First-principles data

Hf2AuB2 (space group Cmmm) by r2SCAN+SOC → DOS within ~0.2 eV of EF 0.375 states/eV per atom
V7Ir (space group I4/mmm) by LDA → DOS within ~0.2 eV of EF 0.879 states/eV per atom
Nb7Au (space group P4/mmm) by LDA (VWN) → DOS within ~0.2 eV of EF 0.911 states/eV per atom
CdRhF6 (space group R-3) by vdW-DF-C09 → DOS within ~0.2 eV of EF 0.835 states/eV per atom, spin polarization near the Fermi level -94.66 %, largest local spin magnetic moment μ_spin 0.635 Bohr magnetons
Li2SbTe (space group Amm2) by PBEsol → DOS within ~0.2 eV of EF 0.246 states/eV per atom, average Fermi velocity 11.23 10⁵ m/s, direction-averaged ωp 6.301 eV, product of resistivity and electron mean free path, averaged over directions 14.53 10⁻¹⁶ Ω m²
Ba3MgO (space group Pm-3m), (001) plane strained biaxially by +1% by HSE06 → DOS within ~0.2 eV of EF 0.774 states/eV per atom, elastic strain energy 0.077 meV/atom, average of the two in-plane principal stresses (tension taken as positive) 0.076 GPa
ZrZn2Ge (space group P4/mmm) by LDA (VWN) → DOS within ~0.2 eV of EF 0.330 states/eV per atom, average Fermi velocity 7.084 10⁵ m/s
NbSi2 (space group Cmcm) by LDA → DOS within ~0.2 eV of EF 0.417 states/eV per atom
Ti2SSeTe2 (space group P3m1) by HSE06 → DOS within ~0.2 eV of EF 0.320 states/eV per atom
WMoIrCo (space group Pmmm), constrained to the WMoIrPt lattice by r2SCAN+rVV10 → DOS within ~0.2 eV of EF 0.682 states/eV per atom, average Fermi velocity 4.771 10⁵ m/s, spin polarization near the Fermi level -27.66 %, largest local spin magnetic moment μ_spin 1.163 Bohr magnetons
Hf4PtPd (space group P4/mmm) by PBEsol → DOS within ~0.2 eV of EF 0.532 states/eV per atom, VRH shear modulus G 64.09 GPa, Hill-averaged Young's modulus 169.0 GPa, elastic stiffness coefficient c11 247.0 GPa, elastic stiffness coefficient c12 111.6 GPa, elastic stiffness coefficient c13 129.8 GPa
HfTiAu (space group P4/nmm) by PBEsol → DOS within ~0.2 eV of EF 0.429 states/eV per atom, VRH shear modulus G 58.30 GPa, Hill-averaged Young's modulus 154.4 GPa, elastic stiffness coefficient c11 221.6 GPa, elastic stiffness coefficient c12 90.76 GPa, elastic stiffness coefficient c13 126.2 GPa